First-principles data

compound	symmetry	theory	mean electron mass [electron masses]
CsRh3S5	C2/m	DFT-r2SCAN	1.50
N1 O2 Sn1 Y1	P63cm, no. 185	DFT-r2SCAN	0.37